Compound  Symmetry  Functional  Remark  Result
Cs3SbO4  Imm2, no. 44  r2SCAN  doubtful  hole effective mass (harmonic mean over directions) 4.239 m_e
TaRhCoPt  Pmmm, no. 47  LDA (VWN)  -  magnetization M 0.06 μ_B/atom